Simulation summary

Formula; Case; Method; Remark; Mean optical permittivity
Pca2₁ HfO2 with 12.5% Dy on cation sites, compensated by vacancies on 3.12% of O sites; zero stress, one Hf28Dy4O62 special quasirandom structure (SQS); r2SCAN meta-GGA; not checked against measurements; 4.58